Computed values

Task: estimate the transition-state theory with Eckart tunneling on ωB97M-V//ωB97X-D3(BJ) result for the oxidative addition reaction Ru(CH₂CHCH₂)₂ + N₂H₄ → Ru(CH₂CHCH₂)₂(NH₂)₂ in the gas phase (remark: this method missed its lab check on rates; spin-contaminated; may be far slower at low pressure).
Answer: log10 k at 100 °C (high-pressure limit, k in cm³ molecule⁻¹ s⁻¹) -19.3, log10 k at 200 °C (high-pressure limit, k in cm³ molecule⁻¹ s⁻¹) -18.4, log10 k at 300 °C (high-pressure limit, k in cm³ molecule⁻¹ s⁻¹) -17.7 and log10 k at 400 °C (high-pressure limit, k in cm³ molecule⁻¹ s⁻¹) -17.2